Calculated properties

At the DFT (PBEsol) level, KCdSbBr5Cl (space group P1, triclinic) (remark: doubtful) shows a conduction-band effective mass of 0.96 m_0.